DFT results

germylrubidium (space group P21/m) by r2SCAN => average volume per atom 18.9 Å3/atom
Ca2Cu2PAs (space group P-6m2) by PBEsol => average volume per atom 18.6 Å3/atom
CrCo4 (space group I4/m) by SevenNet-0 (machine-learned potential) => average volume per atom 10.5 Å3/atom
BaAg2Al2 (space group I4/mmm) by MACE-MPA-0 (machine-learned potential) => average volume per atom 24.2 Å3/atom